{"formula": "monoclinic Sr2Cu2AlGaN2", "sg": "P2_1/m", "case": "(2,2) superlattice", "xc": "r²SCAN", "average Ga nearest-neighbor distance [angstrom]": 1.830, "average Al nearest-neighbor distance [angstrom]": 1.782}